Computed values

With HSE06-D3//r2SCAN+rVV10, we obtain for CF2 adsorbed on a free monolayer of WS2 (coverage 0.72 per nm², intact) (remark: not checked against measurements) an adsorption energy, defined as E(adsorbate/surface) − E(surface) − E(free adsorbate) of -0.19 eV.
With RPA+rSE@PBEsol//r2SCAN+rVV10, we obtain for pyridine adsorbed on β-Si3N4(0001) with 6.0 F and 6.0 NH per nm² (coverage 0.67 per nm², intact) (remark: not checked against measurements) an adsorption energy, defined as E(adsorbate/surface) − E(surface) − E(free adsorbate) of -0.45 eV.
Calculations on ZnEt2 adsorbed on amorphous InGaZnO4 with 6.9 OH per nm² (coverage 0.43 per nm², intact) with r2SCAN+rVV10 (remark: not checked against measurements; one small patch, and a learned potential made the glass; the surface is metastable, as it has a lower form) yield an adsorption energy, defined as E(adsorbate/surface) − E(surface) − E(free adsorbate) of -1.29 eV.
Calculations on SiCl$_{3}$N(CH$_{3}$)$_{2}$/CoSi$_{2}$(110) with mixed Co/Si termination with r2SCAN+rVV10//rev-vdW-DF2 (remark: the same calculation in rev-vdW-DF2 missed its lab check) yield an energy of adsorption (negative = exothermic) of -0.80 eV and a formation energy against CH$_{4}$(g), NH$_{3}$(g), SiH$_{4}$(g), HCl(g) and H$_{2}$(g) of -1.81 eV.
With HSE06-D3//r2SCAN+rVV10, we obtain for AlN(0001) with NH$_{2}$ on three of every four top Al atoms and NH$_{3}$ on the fourth, with adsorbed WCl$_{5}$ (coverage 1.00 per nm², intact) (remark: not checked against measurements; the slab has an unscreened polarization field; a bond of the surface opens) an adsorption energy, defined as E(adsorbate/surface) − E(surface) − E(free adsorbate) of -1.18 eV.
With r2SCAN+rVV10//rev-vdW-DF2, we obtain for SiF$_{2}$(CH$_{3}$)$_{2}$_ads on tungsten (110) (remark: the same calculation in rev-vdW-DF2 missed its lab check) an energy of adsorption (negative = exothermic) of -0.59 eV and a ΔE$_{f}$ [CH$_{4}$(g)/SiH$_{4}$(g)/HF(g)/H$_{2}$(g) reference] of -3.06 eV.
With r2SCAN+rVV10//rev-vdW-DF2, we obtain for MoO$_{2}$ on Si/Mo(110) at an Si precoverage of 16.9 atoms/nm² (1.12 nm² cell) (remark: the same calculation in rev-vdW-DF2 missed its lab check on clean surfaces) an energy of adsorption (negative = exothermic) of -4.98 eV.
Calculations on GaMe3 adsorbed on Si0.5Ge0.5(100)-(2×1), with one Cl on each dimer atom (coverage 0.82 per nm², intact) with RPBE-D3//r2SCAN+rVV10 (remark: not checked against measurements; one random arrangement of the alloy; at best metastable, as a reacted form is lower in r2SCAN+rVV10) yield an adsorption energy, defined as E(adsorbate/surface) − E(surface) − E(free adsorbate) of -0.31 eV.
Calculations on the AlH(N(CH$_{3}$)$_{2}$)2 surface species on (110)-oriented, Al/Rh-terminated RhAl with RPBE//rev-vdW-DF2 (remark: the same calculation in rev-vdW-DF2 missed its lab check) yield an energy of adsorption (negative = exothermic) of -1.87 eV and a formation energy relative to Al(s), CH$_{4}$(g), NH$_{3}$(g) and H$_{2}$(g) of 2.69 eV.
With rev-vdW-DF2, we obtain for the Ru(0001) surface with adsorbed Ru(acac)3 (acac: acetylacetonate) (remark: this method missed its lab check; an adsorbed state has a lower form, perhaps behind a barrier) an energy of adsorption (negative = exothermic) of -3.15 eV and a formation energy relative to Ru(s), CH$_{4}$(g), H$_{2}$O(g) and H$_{2}$(g) of 13.91 eV.
With rev-vdW-DF2//r2SCAN+rVV10, we obtain for SiMe3Cl adsorbed on hydroxylated hexagonal La2O3(0001), with 10.0 OH per nm² (coverage 0.83 per nm², intact) (remark: not checked against measurements; one of several forms of this termination; the surface is metastable, as it has a lower form; at best metastable, as a reacted form is lower in r2SCAN+rVV10) an adsorption energy, defined as E(adsorbate/surface) − E(surface) − E(free adsorbate) of -0.51 eV.
With ωB97M-V//r2SCAN+rVV10, we obtain for CO on a chlorinated rutile TiO$_{2}$(110) slab with 2.6 terminal and 2.6 bridging Cl per square nanometre (coverage 0.87 per nm², intact) (remark: not checked against measurements; depends on the slab's thickness) an adsorption energy, defined as E(adsorbate/surface) − E(surface) − E(free adsorbate) of -0.57 eV.
Calculations on CH$_{4}$ bound to hydroxylated monoclinic HfO$_{2}$($\bar{1}$11), areal OH densities: terminal 2.3/nm², bridging 2.3/nm² (coverage 0.76 per nm², intact) with r2SCAN+rVV10 (remark: not checked against measurements) yield an adsorption energy, defined as E(adsorbate/surface) − E(surface) − E(free adsorbate) of -0.30 eV.
With vdW-DF2, we obtain for tBuOH adsorbed on TiN(111), with a full layer of NH in the places of the next N (coverage 1.08 per nm², intact) (remark: not checked against measurements; an idealized termination) an adsorption energy, defined as E(adsorbate/surface) − E(surface) − E(free adsorbate) of -0.43 eV.
With RPA@PBEsol//r2SCAN+rVV10, we obtain for RuCp2 adsorbed on Si(100)-(2×1), with one Cl on each dimer atom (coverage 0.85 per nm², intact) (remark: not checked against measurements) an adsorption energy, defined as E(adsorbate/surface) − E(surface) − E(free adsorbate) of -0.43 eV.
Calculations on NH$_{2}$ on an initially clean (110) surface of In$_{0.5}$Ga$_{0.5}$As (coverage 0.69 per nm², intact) with RPBE-D3//r2SCAN+rVV10 (remark: the same calculation in r2SCAN+rVV10 missed its lab check; the alloy is an ordered stand-in) yield an adsorption energy, defined as E(adsorbate/surface) − E(surface) − E(free adsorbate) of -1.68 eV.
With r2SCAN+rVV10//rev-vdW-DF2, we obtain for Al(Me-AMD)(C$_{2}$H$_{5}$)$_{2}$ adsorbed on Al/Ni-terminated NiAl(110) (Me-amd: N,N'-dimethylacetamidinate) (remark: the same calculation in rev-vdW-DF2 missed its lab check) an energy of adsorption (negative = exothermic) of -1.64 eV and a formation energy relative to Al(s), CH$_{4}$(g), NH$_{3}$(g) and H$_{2}$(g) of 5.37 eV.
With RPBE-D3//r2SCAN+rVV10, we obtain for DMAC on Cl-capped Ge(111) (one Cl per top Ge) (coverage 0.80 per nm², intact) (remark: not checked against measurements; counts from the monomer, though the vapour can be largely dimers) an adsorption energy, defined as E(adsorbate/surface) − E(surface) − E(free adsorbate) of -0.33 eV.
With RPBE-D3//r2SCAN+rVV10, we obtain for ethylene glycol adsorbed on hydroxylated α-Al2O3(0001), with 15.3 bridging OH per nm² (coverage 0.73 per nm², intact) (remark: not checked against measurements) an adsorption energy, defined as E(adsorbate/surface) − E(surface) − E(free adsorbate) of -0.92 eV.
With r2SCAN+rVV10, we obtain for the HF adsorption complex on clean Cu(110) (coverage 0.93 per nm², intact) (remark: this method missed its lab check) an adsorption energy, defined as E(adsorbate/surface) − E(surface) − E(free adsorbate) of -0.36 eV.
Calculations on SiMe4 adsorbed on bare β-Ga2O3(010) (coverage 0.73 per nm², intact) with rev-vdW-DF2//r2SCAN+rVV10 (remark: not checked against measurements; the surface is metastable, as it has a lower form) yield an adsorption energy, defined as E(adsorbate/surface) − E(surface) − E(free adsorbate) of -0.65 eV.
With r2SCAN+rVV10, we obtain for SiH$_{4}$ on 4H-SiC(000$\bar{1}$) terminated by one H atom per surface C atom (coverage 1.02 per nm², intact) (remark: not checked against measurements) an adsorption energy, defined as E(adsorbate/surface) − E(surface) − E(free adsorbate) of -0.16 eV.
Calculations on SiCl3CH2CHCH2 adsorbed on Si-terminated PtSi(011) (axes b < a < c) with r2SCAN+rVV10//rev-vdW-DF2 (remark: the same calculation in rev-vdW-DF2 missed its lab check) yield an energy of adsorption (negative = exothermic) of -2.12 eV and a ΔE$_{f}$ [CH$_{4}$(g)/SiH$_{4}$(g)/HCl(g)/H$_{2}$(g) reference] of -1.46 eV.
With RPBE-D3//r2SCAN+rVV10, we obtain for SOCl$_{2}$ adsorbed on α-cristobalite SiO$_{2}$(101) with 2.4 × 10¹⁴ OSiMe3 and 2.4 × 10¹⁴ OH per cm² (coverage 0.61 per nm², intact) (remark: not checked against measurements; distant slab atoms move, so it may depend on the cell's size; one of several forms of this termination; at best metastable, as a reacted form is lower in r2SCAN+rVV10) an adsorption energy, defined as E(adsorbate/surface) − E(surface) − E(free adsorbate) of -0.38 eV.
With rev-vdW-DF2, we obtain for SiHBr$_{3}$* on Si-terminated TaSi$_{2}$(10$\bar{1}$2) (remark: this method missed its lab check) an energy of adsorption (negative = exothermic) of -0.50 eV and an E$_{f}$ [HBr(g)/SiH$_{4}$(g)/H$_{2}$(g) reference] of -2.79 eV.
With r2SCAN+rVV10//rev-vdW-DF2, we obtain for SiI$_{3}$N(CH$_{3}$)$_{2}$* on Si-terminated TiSi$_{2}$(021) (C49 phase, cell with a < c < b) (remark: the same calculation in rev-vdW-DF2 missed its lab check; some starts fell apart, so it may be short-lived) an energy of adsorption (negative = exothermic) of -0.78 eV and a formation energy against CH$_{4}$(g), NH$_{3}$(g), SiH$_{4}$(g), HI(g) and H$_{2}$(g) of -1.31 eV.
With rev-vdW-DF2, we obtain for Al(N(CH3)2)2(EtCp) adsorbed on Al/Ir-terminated IrAl(110) (remark: this method missed its lab check) an energy of adsorption (negative = exothermic) of -3.60 eV and a formation energy relative to Al(s), CH$_{4}$(g), NH$_{3}$(g) and H$_{2}$(g) of 6.72 eV.
With optB88-vdW//rev-vdW-DF2, we obtain for CH$_{3}$CHCH$_{2}$ on the (111) surface of rhodium precovered with 9.9 CO species per nm² (1.01 nm² cell) (remark: the same calculation in rev-vdW-DF2 missed its lab check on clean surfaces) an energy of adsorption (negative = exothermic) of -0.30 eV and a change in adsorption energy relative to the clean surface (positive = weaker binding) of 0.96 eV.
Calculations on SiF$_{2}$/(2×2)-O/Ir(111) with a quarter monolayer of fcc-site O (coverage 0.98 per nm², intact) with vdW-DF2 (remark: not checked against measurements; a bond of the surface opens) yield an adsorption energy, defined as E(adsorbate/surface) − E(surface) − E(free adsorbate) of -2.61 eV.
Calculations on EtSH adsorbed on a free monolayer of h-BN (coverage 0.74 per nm², intact) with HSE06-D3//r2SCAN+rVV10 (remark: not checked against measurements) yield an adsorption energy, defined as E(adsorbate/surface) − E(surface) − E(free adsorbate) of -0.34 eV.
Calculations on AlI3 adsorbed on Al-terminated θ-CuAl2(001) precovered with 3.8 (Cp) per nm² (1.83 nm² cell) with RPBE//rev-vdW-DF2 (remark: the same calculation in rev-vdW-DF2 missed its lab check on clean surfaces; the surface itself rearranges; the search may have missed a lower arrangement of the layer) yield an energy of adsorption (negative = exothermic) of -0.21 eV.
Calculations on the GaN(10$\bar{1}$0) surface bearing one OH per topmost Ga and one H per topmost N plus adsorbed atomic oxygen (coverage 1.01 per nm²) with ωB97M-V//r2SCAN+rVV10 (remark: not checked against measurements; a bond of the surface opens) yield an adsorption energy, defined as E(adsorbate/surface) − E(surface) − E(free adsorbate) of -2.08 eV and an E$_{ads}$ (vs. ½ O$_{2}$) of 0.60 eV.